Computed values

According to PBE, LuSi in Pnma has a ΔH_f of -0.79 eV per atom.
According to r2SCAN+rVV10, LaRu2Ga2B in P4/mmm has a ΔH_f of -0.68 eV per atom.